Computed values

According to PBEsol on HSE06 geometries, Al incorporated on the Ga sublattice neighboring Li incorporated on the Ga sublattice (AlGa–LiGa) in wurtzite gallium nitride (charge 0, spin 1, about C1 symmetry, nucleus: Ga with 4 N at 1.92 to 1.96 Å, 1.96 Å from the atom with the most spin) has an e²qQ/h for ⁶⁹Ga of 9.58 MHz and a N↑ − N↓ in the atom's Voronoi cell of 0.001 electrons.
At the DD-PBE0 on HSE06 geometries level, C incorporated on the O sublattice neighboring Mg incorporated on the Ga sublattice (CO–MgGa) in monoclinic gallium oxide (charge 0, spin 1/2, on the O site with 3 Ga at a mean 1.91 Å and the Ga site with 6 O at a mean 2.00 Å, about C1 symmetry, nucleus: Ga with 3 O at 1.83 to 1.89 Å and 1 C at 1.93 Å, 1.93 Å from the atom with the most spin) shows an e²qQ/h for ⁶⁹Ga of -44.2 MHz and a N↑ − N↓ in the atom's Voronoi cell of 0.015 electrons.